Simulation summary

- monoclinic ZrO2 [P21/c], Ge on Zr's site next to N on O's site, charge +1, on the O site with 3 Zr at 2.05 to 2.16 Å: DFT (r2SCAN) Bader charge of one Zr atom 3.1 Å from the defect center 2.65 e, mean QTAIM charge q(O) of 2 atoms 3.1 Å from the centre of the defect -1.33 e, Bader charge of one Zr atom 3.3 Å from the defect center 2.62 e, Bader charge of one O atom 3.3 Å from the defect center -1.35 e, mean QTAIM charge q(O) of 2 atoms 3.5 Å from the centre of the defect -1.35 e, Bader charge of one O atom 3.6 Å from the defect center -1.30 e